First-principles data

SrH4P2O6 [P-1, triclinic]; HSE06; computed least direct gap: 8.50 eV; computed band gap with spin-orbit coupling: 8.43 eV
CuV2(PO4)3 [C2, monoclinic]; r2SCAN+U; plasma frequency: 0.31 eV; rms Fermi velocity: 0.48 ×10⁵ m/s; resistivity times mean free path: 261 ×10⁻¹⁶ Ω m²; lowest plasma frequency: 0.18 eV; highest plasma frequency: 0.47 eV; resistivity times mean free path along best axis: 130 ×10⁻¹⁶ Ω m²
LaRuAs2 [I4/mmm, tetragonal]; r2SCAN; shear modulus: 56.4 GPa; Young's modulus: 142 GPa; Poisson ratio: 0.26; density: 7.51 g/cm³; hydrostatic bulk modulus: 97.7 GPa; universal anisotropy index: 0.12
MnHfSb2O8 [Cmmm, orthorhombic]; r2SCAN+U; net moment: 0.0 μB per atom